DFT results

monoclinic (P21/c) Hf0.5Zr0.5O2 with Si on 6.25% of the cation sites, clamped to the polar phase's (001) plane at -2% biaxial strain, in its own lowest orientation, one quasi-random Hf15Zr15Si2O64 cell
functional: DFT-PBEsol
remark: not checked against measurements; the monoclinic phase is strongly distorted
mean strain-clamped static permittivity, electronic plus ionic: 19.6
static κ normal to the film at fixed strain, long axis out-of-plane, 2-fold axis in-plane: 17.8
mean electronic dielectric constant: 5.04
lowest eigenvalue of the clamped static dielectric tensor: 17.0
middle eigenvalue of the static dielectric tensor at fixed strain: 18.5
maximum principal value of the clamped static dielectric tensor (constant strain): 23.2

gaseous CClI, name: chloroiodomethylene
functional: B2GP-PLYP-D3(BJ)//ωB97X-D3(BJ)
vertical ionisation energy (VIE): 9.14 eV
adiabatic IP: 8.43 eV

bare Ru(0001) slab, reaction Ru(EtCp)2 → C14H17Ru* + H* (by C-H scission; Ru(EtCp)2 = bis(ethylcyclopentadienyl)ruthenium) at a full inhibitor layer of (dimethylamino)trimethylsilane (bound by SiMe3(NMe2) → SiC5H14N* + ½ H2; 1.9 per nm²), less one molecule per cell,, 1.57 nm² cell
functional: r2SCAN+rVV10
remark: not checked against measurements
final-state energy with products adsorbed, relative to reactants at infinite separation: -1.36 eV

O_Si in TiSi(210) (top surface layer, Si/Ti-terminated), axes b < c < a
functional: r2SCAN+rVV10 on rescaled rev-vdW-DF2 geometries
remark: the same calculation in rev-vdW-DF2 missed its lab check on pure metals
O-for-Si substitutional energy with μ(O) = E(H2O, gas) − E(H2, gas) and μ(Si) = E(solid Si) per atom: -0.22 eV
seg. energy (ref. like site at depth 5.0 Å, negative favors this site): -0.81 eV